{"compound": "SrCaPd", "space_group": "P21/c", "method": "DFT (r2SCAN)", "volume [Å³/atom]": 32}
{"compound": "TlAgCeBr6", "space_group": "P-31c", "method": "r2SCAN+rVV10", "field gradient Vzz (Tl) [×10²¹ V/m²]": -0.57, "field gradient's asymmetry (Tl)": 0.00, "field gradient Vzz (Ag) [×10²¹ V/m²]": 0.43, "field gradient's asymmetry (Ag)": 0.00, "field gradient Vzz (Br) [×10²¹ V/m²]": -10.1, "field gradient's asymmetry (Br)": 0.49}